Calculated properties

crystal  symmetry  method  result
Ba2Sr3InGa5  P-6m2  r2SCAN  reflectance (450 nm) 48 %; reflectance (550 nm) 52 %; reflectance (633 nm) 49 %; reflectance (650 nm) 49 %
Rb<sub>3</sub>AgMn<sub>2</sub>Cl<sub>9</sub>  P-3m1  r²SCAN+U+rVV10  energy of formation -1.72 eV/atom
Ta<sub>3</sub>VMn<sub>4</sub>  P4/mmm  r2SCAN  electrons per atom (filled shells, Ta 5d) 4.0; band centre from the Fermi level (filled shells, Ta 5d) -2.91 eV; electrons per atom (filled shells, V 3d) 3.9; band centre from the Fermi level (filled shells, V 3d) -2.09 eV; electrons per atom (filled shells, Mn 3d) 5.9; band centre from the Fermi level (filled shells, Mn 3d) -2.28 eV
K<sub>8</sub>NbPbAs<sub>5</sub>  C2/c  r²SCAN+rVV10  energy of formation -0.62 eV/atom
ScMg<sub>4</sub>Zr  Pmmm  r2SCAN  interband ε2 (3 eV) 5.3; interband ε2 (5 eV) 9.3
Pd<sub>3</sub>AgGa<sub>2</sub>  P4/mmm  r2SCAN  mean Bader charge (Pd) -0.45 e; mean Bader charge (Ag) 0.07 e; mean Bader charge (Ga) 0.64 e
Na5AcBr8  I-4  r²SCAN+rVV10  energy above hull 51 meV/atom; cohesive energy 3.44 eV/atom; density 4.20 g/cm³; formation energy with spin-orbit coupling -1.914 eV/atom
NaCeClF<sub>4</sub>  C2/m  r²SCAN with spin–orbit coupling  valence spin splitting 0.00 meV; valence spin splitting coefficient α 0.00 eV Å; conduction spin splitting 0.00 meV; conduction spin splitting coefficient α 0.00 eV Å
V<sub>12</sub>CuGe<sub>3</sub>  Pmmm  r2SCAN  states at the Fermi level 1.04 per eV per atom
Sc<sub>6</sub>Rh<sub>7</sub>Al<sub>16</sub>  Fm-3m  r2SCAN  unscreened plasma energy of free electrons 2.12 eV; lowest plasmon 17.53 eV; sunlight absorbed by an opaque piece 46 %; daylight through a 10 nm film 32 %; mean interband ε2 from 800 to 2500 nm 42
CsCuCmS3  Cmcm  r²SCAN+rVV10  formation energy with spin-orbit coupling -1.458 eV/atom; states at Fermi level with spin-orbit coupling 0.51 per eV per atom
ZrTiPd2  P21/m  r2SCAN  resistivity times mean free path along worst axis 22.0 ×10⁻¹⁶ Ω m²